Computed values

crystal, space group, system, method, electronic density of states near the Fermi level (within about 0.4 eV) [states/eV per atom]
Hf2Cu3Ga, "Fmmm, No. 69", -, DFT (PBEsol), 0.657
YPd6Ga4, "P-6m2, No. 187", "cadmium-on-gallium substitution (9-fold site), site fraction 1/12", HISS, 0.314